First-principles data

| compound | symmetry | theory | bulk modulus [GPa] |
|---|---|---|---|
| Pd4CoB | No. 87 | r2SCAN | 163 |
| MnTe2O7 | No. 147 | r²SCAN+U+rVV10 | 37 |